1. SiC [F-43m], N_Si at the Si core of the 30° Shockley partial dislocation, Burgers vector 1/6⟨112⟩, line along ⟨110⟩, glide plane (111), core structure: glide set, with its core atoms paired along the line, one defect per 12.3 Å of line: dielectric-dependent r2SCAN hybrid on r2SCAN geometries (remark: the same calculation in r2SCAN missed its lab check in Si) binding energy to the dislocation (positive if they attract, charge +1) 3.00 eV
2. GaAs [F-43m], interstitial O at the As core of the vacancy-type Frank partial dislocation, Burgers vector b = 1/3⟨111⟩, dislocation line ∥ ⟨110⟩, stacking fault plane (111), most stable core found, defect spacing along the line 16.0 Å: HSE06 on r2SCAN geometries (remark: the same calculation in r2SCAN missed its lab check in Si) binding energy to the dislocation (positive if they attract, charge 0) 1.31 eV, binding energy to the dislocation (positive if they attract, charge -2) 1.57 eV